Calculated properties

Be4N2S (space group Fd-3m)
functional: r²SCAN+rVV10
enthalpy of formation: -1.2 eV atom⁻¹

monoclinic LuTmCl6 (space group C2/c, No. 15), (110) face
functional: the study of adsorption in HSE06+D4 (starting from r²SCAN's structures)
HSE06-D4 adsorption energy of CO: -0.59 eV

orthorhombic GaMoGe (space group Pnma, No. 62)
functional: r²SCAN
largest site-resolved magnetic moment: 0.68 Bohr magnetons
magnetisation μ_0M: 0.22 T
magnitude of the spin polarization at the Fermi level: 30 %
min(E_non-FM) − E_FM: 15 meV per magnetic atom

kesterite Cu2ZnGeS4 (space group I-4)
functional: HSE
enthalpy of formation: -0.6 eV atom⁻¹

tetragonal Sc34SrO6N29 (space group I4/m, No. 87)
functional: r²SCAN
mass per unit volume: 4.39 g/cm^3
decomposition energy (negative if stable): 26 meV per atom
cohesive energy per atom: 6.59 eV atom⁻¹
N(E_F): 0.14 per eV per atom

hexagonal ordered Ta0.5Nb0.5S2 (space group P-6m2, No. 187), (0001) face, slab: large
functional: the study of adsorption in BEEF-vdW (on RPBE's structures)
σ_BEEF-vdW(ΔE_ads(H)): 0.13 eV

orthorhombic ordered Cd0.75Zn0.25O (space group Pmn21, No. 31)
functional: r²SCAN+rVV10
enthalpy of formation: -1.3 eV atom⁻¹

HgCdP4 (space group P21/c)
functional: r²SCAN+rVV10
incompressibility: 64 GPa

rhombohedral Pt2IrNi2 (space group R-3m, No. 166), (0001) face
functional: r²SCAN
surface energy per unit area: 1.1 J m⁻²

tetragonal AlScMgSe4 (space group P4122, No. 91)
functional: HSE
theoretical energy gap: 1.5 eV

Lu2MgAl4HfO12 (space group Pm)
functional: HSE
remark: without LO-TO splitting
highest-frequency Γ mode without LO–TO splitting: 742 1/cm

orthorhombic GaB2N3 (space group Cmc21, No. 36)
functional: a calculation of effective masses (r²SCAN on HSE06's structure, without spin-orbit coupling)
energy separation between the highest and second-highest valence bands at the VBM k-point: 0.01 eV